With r²SCAN+U, we obtain for Lu1 Ni7 O8 (space group I4/mmm) an enthalpy of formation of -1.46 eV per atom.